{"compound": "amorphous HfO2 with 6.7 OH/nm²", "system": "HfCl4 adsorbed on a full inhibitor layer of pinacolborane (bound by HBpin + H* → BC6H12O2* + H2; 3.3 per nm²), less one molecule per cell,, supercell area of 1.19 nm²", "method": "transition-state theory on optB88-vdW//r2SCAN+rVV10", "remark": "not checked against measurements; it binds more strongly between the inhibitors; one patch of a glass that a learned potential made; with estimated vibrations", "Arrhenius activation energy of molecular desorption (250 °C) [eV]": 0.68, "log10 of the rate constant of molecular desorption in s⁻¹ (150 °C)": 8.3, "log10 of the rate constant of molecular desorption in s⁻¹ (250 °C)": 9.9, "log10 of the rate constant of molecular desorption in s⁻¹ (350 °C)": 10.9}
{"compound": "bare TiN(100)", "system": "MoCl5 adsorbed on a full inhibitor layer of phenol (bound by phenol → C6H5O* + ½ H2; 5.6 per nm²), 1.78 nm² cell", "method": "transition-state theory on r2SCAN+rVV10", "remark": "not checked against measurements; its electronic state is in doubt; the adsorbed precursor is ionized, so this holds only at about one per cell; with estimated vibrations", "Arrhenius activation energy of molecular desorption (400 °C) [eV]": 1.17, "log10 of the prefactor of molecular desorption in s⁻¹ (400 °C)": 16.8, "log10 of the rate constant of molecular desorption in s⁻¹ (250 °C)": 5.6, "log10 of the rate constant of molecular desorption in s⁻¹ (400 °C)": 8.1, "log10 of the rate constant of molecular desorption in s⁻¹ (550 °C)": 9.7}
{"compound": "bare tungsten(110)", "system": "WF6 adsorbed on a full inhibitor layer of aniline (bound by aniline → C6H6N* + ½ H2; 2.7 per nm²), supercell area of 1.48 nm²", "method": "transition-state theory on r2SCAN+rVV10", "remark": "not checked against measurements; the adsorbed precursor is ionized, so this holds only at about one per cell; with estimated vibrations", "Arrhenius activation energy of molecular desorption (400 °C) [eV]": 1.05, "log10 of the prefactor of molecular desorption in s⁻¹ (400 °C)": 15.5, "log10 of the rate constant of molecular desorption in s⁻¹ (250 °C)": 5.3, "log10 of the rate constant of molecular desorption in s⁻¹ (400 °C)": 7.6, "log10 of the rate constant of molecular desorption in s⁻¹ (550 °C)": 9.0}
{"compound": "bare ruthenium(0001)", "system": "H2O adsorbed on a full inhibitor layer of methanesulfonic acid (bound by MeSO3H → CH3SO3* + ½ H2; 5.7 per nm²), supercell area of 1.57 nm²", "method": "transition-state theory on rev-vdW-DF2//r2SCAN+rVV10", "remark": "r2SCAN+rVV10 missed its lab check on layers' densities and losses; the reference surface relaxed to a lower form", "Arrhenius activation energy of molecular desorption (250 °C) [eV]": 0.37, "log10 of the rate constant of molecular desorption in s⁻¹ (150 °C)": 10.3, "log10 of the rate constant of molecular desorption in s⁻¹ (250 °C)": 11.2, "log10 of the rate constant of molecular desorption in s⁻¹ (350 °C)": 11.8, "log10 of the rate constant of molecular desorption in s⁻¹ (450 °C)": 12.1}